First-principles data

a Cu(111) coating on Ti-terminated orthorhombic perovskite-type CaTiO3(010) was studied in r²SCAN+rVV10 with HSE06 band edges, where its Schottky barrier Φn equals 0.377 eV.
Pm-3m ScPd3(110) on Pnma PrScO3(100) was studied in r²SCAN+rVV10 with HSE06 band edges (remark: this method failed a lab check: a barrier's change between two metals on one substrate; 4f levels left out), where its Schottky barrier Φn equals 2.47 eV and its Schottky barrier Φp equals 3.60 eV.
P-6m2 WN(10-10) on Pnma Sb2Se3(100) was studied in r²SCAN+rVV10 with HSE06 band edges (remark: this method failed a lab check: a barrier's change between two metals on one substrate), where its Schottky barrier Φn equals 0.568 eV and its Schottky barrier Φp equals 0.773 eV.
a film of tetragonal MoO2(100) on BaTe2(112) was studied in r²SCAN+rVV10 with HSE06 band edges (remark: this method failed a lab check: a barrier's change between two metals on one substrate), where its Schottky barrier Φn equals 0.962 eV and its Schottky barrier Φp equals 0.117 eV.
R-3m Ti8C5(0001) on Pnma BaCO3(100), fit 2 was studied in r²SCAN+rVV10 with HSE06 band edges (remark: this method failed a lab check: a barrier's change between two metals on one substrate), where its Schottky barrier Φn equals 2.23 eV and its Schottky barrier Φp equals 4.04 eV.
Within r²SCAN+rVV10 with HSE06 band edges, Nb(110) on Al2O3(0001) (corundum structure) is found to have a Schottky barrier Φn of 3.97 eV.
Fm-3m Al(110) on R-3m Ba3V2O8(01-12), fit 3 was studied in r²SCAN+rVV10 with HSE06 band edges (remark: this method failed a lab check: a barrier's change between two metals on one substrate), where its Schottky barrier Φn equals 0.529 eV and its Schottky barrier Φp equals 4.81 eV.
Within r²SCAN+rVV10 with HSE06 band edges, a film of Re(0001) on As2Se3(010) (remark: this method failed a lab check: a barrier's change between two metals on one substrate) is found to have a Schottky barrier Φn of 1.00 eV and a Schottky barrier Φp of 0.963 eV.
Within r²SCAN+rVV10 with HSE06 band edges, a film of Ti5Te4(110) on Cu2CdGeTe4(110) (remark: this method failed a lab check: a barrier's change between two metals on one substrate) is found to have a Schottky barrier Φn of -0.0924 eV and a Schottky barrier Φp of 0.618 eV.
Within r²SCAN+rVV10 with HSE06 band edges, a film of MnIr(101) on MgSe(100) (remark: this method failed a lab check: a barrier's change between two metals on one substrate) is found to have a Schottky barrier Φn of 0.401 eV and a Schottky barrier Φp of 2.14 eV.
a Pb(111) coating on orthorhombic perovskite-type CaZrO3(001) was studied in r²SCAN+rVV10 with HSE06 band edges, where its Schottky barrier Φn equals 1.88 eV.
Within r²SCAN+rVV10 with HSE06 band edges, an Au(001) coating on Al2O3(0001) (corundum type) is found to have a Schottky barrier Φn of 5.81 eV. In experiments on Au on Al2O3 (amorphous), the Schottky barrier for electrons is 4.1 eV (ALD film on (100) Si, not crystallized, internal photoemission).